With r2SCAN, we obtain for Ca2MgMoN4 (space group Pmn21, no. 31) an electron density of states mass of 3.7 m_e, an effective density of conduction states at 300 K of 1.8e+20 per cm³, a distance to the next conduction band of 0.19 eV, a hole mass of 2.5 m_e, a hole density of states mass of 3.3 m_e and an effective density of valence states at 300 K of 1.5e+20 per cm³. Calculations on full-Heusler Co2HfSn with r2SCAN yield a bulk modulus of 171 GPa.